Calculated properties

With r2SCAN, we obtain for orthorhombic Ge3Si [No. 51] (-3% equibiaxial strain in (010)) a lowest optical phonon at the zone centre (negative if imaginary) of 73.90 cm⁻¹.
Calculations on rhombohedral Cd2Fe3Si [No. 166] with PBEsol yield an elastic constant C13 of 93.71 GPa, an elastic constant C33 of 261.2 GPa, an elastic constant C44 of 73.69 GPa, a largest spin moment on one atom of 2.010 μB, a Poisson's ratio (Hill average) of 0.282 and a longitudinal speed of sound in a polycrystal of 5.372 km/s.
Calculations on Zr2Si3C5 [Imm2] with HSE06 yield a density of states within about 0.2 eV of the Fermi level of 0.082 states/eV per atom.
With HSE06, we obtain for monoclinic HgS4Zn3 [No. 8] a volume of 21.4 Å³/atom.